Task: estimate the DLPNO-CCSD(T)/CBS//B3LYP-D4 plus ωB97M-V/SMD solvation result for the aqueous-phase reaction of OH⁻ with SiH2(OH)-SiH2SiH3 (Si cluster model) that breaks the Si-Si bond (3 further explicit waters, etchant at 1 mol/L, associative path) (remark: this method missed its lab check).
Answer: relative Gibbs energy of the pre-reactive complex (25 °C, separated reactants as zero) -17.6 kJ mol⁻¹, G(TS1) − G(separated reactants) for Si–O formation at 25 °C 37.2 kJ mol⁻¹, relative free energy ΔG of the adduct IM1 at 25 °C (separated reactants taken as zero) 16.3 kJ mol⁻¹, ΔG of the second intermediate vs. separated reactants (bond broken, new group bound to the center, 25 °C) -15.8 kJ mol⁻¹, Gibbs free energy change at 25 °C from the isolated reactants to the third transition state (transfer of hydrogen) -4.4 kJ mol⁻¹ and Gibbs free energy of the product complex relative to the separated reactants at 25 °C -102.3 kJ mol⁻¹

Task: estimate the B2GP-PLYP-D3(BJ)//ωB97X-D3(BJ) result for gaseous SbH2Me (name: dihydrido(methyl)antimony) (remark: not checked against measurements).
Answer: IP_vert 9.17 eV and adiabatic IP 8.64 eV

Q: What does ωB97M-V//ωB97X-D3(BJ) give for gaseous Si(nPr) (name: propylsilicon)?
A: The energy change of the cation on relaxation from the neutral geometry is -0.29 eV and the anion relaxation energy (E_relaxed − E_neutral geometry) is -0.08 eV.

Q: What does r²SCAN+rVV10//rev-vdW-DF2 give for the reaction 14 Al(CH3)2Cl(g) + TiF4(g) → Al3Ti(s) + 7 Al(CH3)Cl2(g) + 4 AlF(g) + 21 CH3(g) (remark: this method missed its lab check, putting depositions too far uphill)?
A: The ΔE_rxn (electronic) is 41.28 eV, the reaction free energy at 200 °C with each gas at 1 bar is 28.75 eV, the reaction free energy at 300 °C with each gas at 1 bar is 26.55 eV and the reaction free energy at 400 °C with each gas at 1 bar is 24.37 eV.

Q: What does ωB97M-V//ωB97X-D3(BJ) give for gaseous CoCl2(py) (name: dichloro(pyridine)cobalt) (remark: not checked against measurements)?
A: The adiabatic IP is 8.91 eV, the EA_v is 1.30 eV, the AEA is 1.43 eV and the anion vertical detachment energy is 1.55 eV.

Q: What does r²SCAN give for magnesium-doped ZrO2, monoclinic P21/c polymorph, 6.25% cation-site substitution, 3.12% of O sites vacant as compensation (stress-free, one quasi-random Zr30Mg2O62 cell)?
A: The mean static relative permittivity at constant strain is 19.2, the lowest principal static κ at fixed strain is 16.6, the second-largest principal static permittivity at constant strain is 20.0 and the highest principal static k value at fixed strain is 20.9.

Q: What does r²SCAN+rVV10 give for the reaction ZrCl* + F* + HCl(g) → ZrCl2* + HF(g) at a top Zr atom (originally bonded to already come out onto the surface, 6.4 Å from its site, and has 6 F) on fluorinated (-111) surface of monoclinic ZrO2 with 18.0 F atoms per nm² (in a rebuilt form of the surface, 1.33 nm² cell) (remark: not checked against measurements; the surface has many rebuilt forms, and lower ones may exist; the surface is metastable, as it has a lower form)?
A: The ligand-uptake reaction energy is 0.25 eV.

Task: estimate the GGA-PBEsol result for a single Ru adatom on the Cu_0.75Ga_0.25 top layer of Cu(111) (remark: the same calculation in r2SCAN+rVV10 missed its lab check on metal adatoms; the added element's arrangement is assumed).
Answer: Ead, free-atom reference (negative for exothermic adsorption) -4.228 eV